DFT results

We ran MS-B86bl on cubic Nb3Sn and found that its DOS within ~0.4 eV of EF is 1.113 states/eV per atom.
We ran AM05 on a neutral Sn-on-Pb antisite in PbSnTe2 (Pmma) (calculated in a cell of 32 atoms) and found that its DOS within ~0.4 eV of EF is 0.174 states/eV per atom.
We ran r2SCAN+D3(BJ) on a two-dimensional structure of InGaSSe (Cm) (1L nanosheet) and found that its harmonic mean of the directional hole effective masses is 0.661 m₀.
We ran HISS on the (11-20) surface of CuSiAsS (R3m) (3.8 Å film) and found that its calculated min. direct gap is 2.294 eV.
We ran PBEsol on S incorporated on the N sublattice in Nb2CN (Cmc21) (site fraction 1/8) and found that its substitution energy E_sub is 0.87 eV.
We ran r2SCAN on Nb substituting for Co in C15 TiCo2 (Fd-3m) (1 in 16) and found that its substitution energy E_sub is 0.54 eV.
We ran PBEsol on the (010) face of Ba2Au6AgZn (C2/m) (slab thickness = 6.9 Å) and found that its workfunction is 4.03 eV.
We ran r2SCAN on CoAl2 (P4/mmm) and found that its DOS within ~0.4 eV of EF is 0.395 states/eV per atom.
When the neutral Bi vacancy in PdSn6Bi2 (P31m) (supercell size: 27 atoms, reference: pure elements) is calculated with SevenNet-l3i5 (machine-learned potential), the defect formation energy is 0.26 eV.
We ran HSE06 on the (11-20) face of LaAgSeTe (R-3m) (slab thickness = 9.5 Å) and found that its VBM depth below vacuum is 5.10 eV.
We ran r2SCAN on CdAl4SbAs3Se (Pm) (remark: doubtful: it includes the strain energy of another functional's geometry) and found that its CdAl4As4Se–CdAl4Sb4Se mixing energy (R3m endmembers as reference) is 15.41 meV per atom.
When the (010) face of La3RuSn (P21/m) (slab thickness = 10.9 Å) is calculated with vdW-DF-C09, the workfunction is 1.56 eV.
When the neutral Te vacancy (site 1 of 3) in Sr6SeTe5 (C2/m) (supercell size: 36 atoms, reference: pure elements) is calculated with PBEsol (remark: doubtful), the defect formation energy is 3.98 eV.
We ran r2SCAN+D3(BJ)-ATM on the (100) surface of Cd2SnGeAs4 (I-42m) (5.9 Å film) and found that its VBM depth below vacuum is 5.28 eV.
We ran r2SCAN+rVV10 on the (100) face of Ni5Ga2Sb (I4/mmm) (slab thickness = 7.5 Å) (remark: doubtful: the average over energy may be far from the value at the Fermi level itself, and can even change the other way) and found that its DOS within ~0.2 eV of EF is 0.593 states/eV per atom.
When Ti incorporated on the Cr sublattice in rock-salt CrN (Fm-3m) (site fraction 1/16) is calculated with HSE06 (remark: not the ground state; doubtful), the total spin moment ms of the cell is 44.17 μ_B.
We ran r2SCAN on the neutral Cd vacancy in ZrCd (P4/nmm) (calculated in a cell of 36 atoms) and found that its DOS within ~0.4 eV of EF is 0.700 states/eV per atom.
When TaNb5 (F-43m) is calculated with optB88-vdW, the DOS within ~0.4 eV of EF is 1.012 states/eV per atom and the ΔE_mix vs. Fd-3m Nb and Fd-3m Ta is -10.46 meV per atom.
We ran r2SCAN+rVV10 on the (110) face of GaVO4 (Cmcm) (slab thickness = 13.8 Å) and found that its specific surface energy is 2.41 J/m^2.
We ran SevenNet-0 (machine-learned potential) on CaCu2Al (R3m) and found that its elastic tensor component C44 is 15.41 GPa and its Poisson's ratio (Hill) is 0.318.
We ran r2SCAN on the (100) face of U2Fe2Sn (P4/mbm) (slab thickness = 10.8 Å) and found that its workfunction is 3.43 eV.
We ran MS-B86bl on Ga2Al3N5 (Imm2) and found that its volume per atom is 11.0 Å3/atom.
When NbVInC (P-3m1) is calculated with PBEsol, the DOS within ~0.4 eV of EF is 0.584 states/eV per atom.
When Mn incorporated on the Ag sublattice in K2AgAs (Cmcm) (25% Mn-doped) is calculated with HSE06, the calculated ε(lowest unoccupied) − ε(highest occupied) is 0.696 eV, the total spin moment ms of the cell is 4 μ_B and the maximum atom-resolved spin moment is 4.014 μ_B.